- CdCu2ZnO4 (space group P-42m): PBEsol (remark: doubtful: the cell and its end members may not have kept one structure) mixing enthalpy with respect to P4̄3m Cd₃ZnO₄ and P4̄3m Cu₃ZnO₄ 17.57 meV per atom